Formula	Symmetry	System	Functional	Result
VPdAu	I4mm, no. 107	-	SevenNet-0 (machine-learned potential)	average volume per atom 16 Å³ per atom
In3Se2S2(010) surface	C2/m, no. 12	film thickness 3.9 Å	TASK	work function Φ 5.6 eV